Computed values

rhombohedral TiCaAs₂ [#166]; HSE; calculated band gap E_g: 0.00 eV
monoclinic BiKO₂ [#15]; HSE; calculated band gap E_g: 2.71 eV
monoclinic NbB₃ [#15]; HSE; calculated band gap E_g: 0.00 eV
tetragonal HgTl₂SiTe₄ [#121]; DD-RSH-CAM with spin-orbit coupling; calculated band gap E_g: 0.74 eV
Gd3FeO6 [Cmc21]; HSE; calculated band gap E_g: 4.38 eV
orthorhombic AlIn₂P₃ [#44]; r²SCAN; calculated band gap E_g: 1.80 eV
tetragonal YScP₂O₈ [#119]; HSE; calculated band gap E_g: 6.28 eV
cubic Mg₂SiO₄ [#227]; r²SCAN; calculated band gap E_g: 5.96 eV [measured: Mg2SiO4 (forsterite, Pnma): band gap = 7.8 eV]
simmonsite (AlLiNa₂F₆); HSE; calculated band gap E_g: 9.93 eV
tetragonal Hf₃GeO₈ [#121]; HSE; calculated band gap E_g: 6.37 eV
Sc2CuS [Cmcm]; HSE; calculated band gap E_g: 0.00 eV
orthorhombic RbAsO₂ [#57]; HSE; calculated band gap E_g: 5.13 eV
wurtzite LiCl; r²SCAN; calculated band gap E_g: 6.68 eV [measured: LiCl (NaCl structure, Fm-3m): band gap = 9.4 eV]
orthorhombic Sr₂Si; HSE; calculated band gap E_g: 0.79 eV
tetragonal Cd₂OTe [#122]; HSE; calculated band gap E_g: 0.47 eV
NaMgSb [P4/nmm]; r²SCAN; calculated band gap E_g: 1.50 eV
monoclinic Rb₂Ge₂Se₅ [#15]; GW (G₀W₀@HSE06); calculated band gap E_g: 3.46 eV
triclinic CdKGeAs₂ [#2]; G0W0 with spin-orbit coupling; calculated band gap E_g: 1.46 eV
monoclinic VZnAs₂S₆ [#5]; HSE; calculated band gap E_g: 1.88 eV
monoclinic BaNaBS₃ [#14]; G0W0 with spin-orbit coupling; calculated band gap E_g: 4.36 eV
hexagonal SnGaV₄C₂ [#187]; r²SCAN; calculated band gap E_g: 0.00 eV
arsenopyrite-type RuSbTe; r2SCAN+rVV10; calculated band gap E_g: 0.71 eV [measured: band gap = 0.5 eV]
KMgP [P4/nmm]; HSE; calculated band gap E_g: 2.50 eV
hexagonal Ga₃Co₂Ti₃ [#193]; GGA-PBEsol; calculated band gap E_g: 0.00 eV